Calculated properties

Calculations on Zn substituting for Ta in NiTa2O6 (space group P42/mnm) (1 in 8) with GAM (remark: doubtful: it includes the strain energy of another functional's geometry) yield a ΔE<sub>sub</sub> of 8.06 eV. With DFT-PBEsol, we obtain for a substitutional copper impurity at the magnesium site in ZnMgSr<sub>2</sub> (space group R3m) (1-in-7 replacement) a ΔE<sub>sub</sub> of -0.23 eV. With r2SCAN+D3(BJ), we obtain for As substituting for Se in BSeS (space group P-1) (1 in 12) a ΔE<sub>sub</sub> of 1.03 eV. Calculations on Ir substituting for Co in Ba2CoZnN (space group P4/mmm) (1 in 6) with DFT (LDA) (remark: doubtful: it includes the strain energy of another functional's geometry) yield a ΔE<sub>sub</sub> of -0.40 eV. Calculations on a substitutional indium impurity at the lead site in Pb<sub>2</sub>BaC<sub>2</sub>O<sub>6</sub>F<sub>2</sub> (space group R-3m) (1-in-8 replacement) with PBEsol+D3 (remark: doubtful: it includes the strain energy of another functional's geometry) yield a ΔE<sub>sub</sub> of 1.05 eV. With DFT-r2SCAN, we obtain for S substituting for N in V3PdN (space group R-3m) (1 in 7) a ΔE<sub>sub</sub> of 3.11 eV. Calculations on a substitutional gold impurity at the tin site in Cu3Au-type SnPt<sub>3</sub> (1-in-8 replacement) with DFT-PBEsol yield a ΔE<sub>sub</sub> of 1.84 eV. Calculations on a substitutional zirconium impurity at the tantalum site (next to 12 Co, 3 Ta and 1 Ti) in Co<sub>8</sub>NbTa<sub>2</sub>Ti (space group Cm) (1-in-6 replacement) with DFT-PBEsol (remark: doubtful: it relaxed to a cell whose proportions differ from the given one's by over 8%) yield a ΔE<sub>sub</sub> of -0.22 eV. Calculations on a substitutional carbon impurity at the phosphorus site (8-fold site) in Cu<sub>2</sub>La<sub>2</sub>P<sub>3</sub> (space group P-1) (1-in-12 replacement) with PET-OMAD-S (machine-learned potential) yield a ΔE<sub>sub</sub> of 2.86 eV. With DFT-r2SCAN, we obtain for Mg substituting for Au in Au2ZnAt4 (space group P-42m) (1 in 8) a ΔE<sub>sub</sub> of -1.42 eV. Calculations on a substitutional manganese impurity at the ruthenium site in ruthenium dioxide (space group P4<sub>2</sub>/mnm) (1-in-8 replacement) with r2SCAN+rVV10 (remark: doubtful: the cells may be in different spin or electronic states, so their differences needn't come from the stated change) yield a ΔE<sub>sub</sub> of -2.67 eV. With vdW-DF-C09, we obtain for a substitutional cobalt impurity at the bismuth site in GeBi<sub>2</sub>Te<sub>4</sub> (space group R-3m) (1-in-8 replacement) (remark: doubtful: it includes the strain energy of another functional's geometry) a ΔE<sub>sub</sub> of 2.08 eV. Calculations on a substitutional chlorine impurity at the tellurium site (3-fold site) in AsTe<sub>2</sub> (space group C2/m) (1-in-24 replacement) with DFT-HSE06 (remark: doubtful: the cells may differ in a second way, such as a distortion that only some of them made, so their differences needn't come from the stated change) yield a ΔE<sub>sub</sub> of -1.55 eV. Calculations on a substitutional magnesium impurity at the titanium site (site 1 of 3) in Cu<sub>3</sub>CoTi<sub>4</sub> (space group P4mm) (1-in-16 replacement) with DFT-PBEsol yield a ΔE<sub>sub</sub> of 1.46 eV. With r2SCAN+D3(BJ)-ATM, we obtain for a substitutional silver impurity at the copper site in chalcopyrite copper indium telluride (1-in-8 replacement) a ΔE<sub>sub</sub> of 0.07 eV. With r2SCAN+SOC, we obtain for a substitutional gallium impurity at the indium site (site 1 of 2) in Al<sub>4</sub>In<sub>2</sub>N<sub>5</sub>As (space group P3m1) (1-in-6 replacement) a ΔE<sub>sub</sub> of -1.33 eV.